Computed values

Formula & Symmetry & Theory & Remark & Result \\
\hline
HoIr$_3$O$_6$ & C2/m & HSE & 4f levels left out & theoretical E$_{gap}$ 3.3 eV \\
Sr$_6$BiS$_2$ClF$_{10}$ (107) & I4mm & r2SCAN+rVV10 & - & surface energy per unit area 0.7 J m-2 \\
Ge3SiS8 & P-42m & r2SCAN+rVV10 & - & heat of formation -0.5 eV per atom \\
CuCdZnAlTe$_4$ & Pc & an optimally tuned hybrid (PBE-based) & - & tuned short-range Hartree–Fock exchange fraction 32.4 %; mean-square spread of the Wannier orbital chosen for optimal tuning 3.40 Å² \\